Calculated properties

Calculations on PbGeSn4S4TeSe [Cm] with r²SCAN yield a me* of 0.51 m_0. With r²SCAN, we obtain for TaGaOCl4 [No. 5] a me* of 1.15 m_0.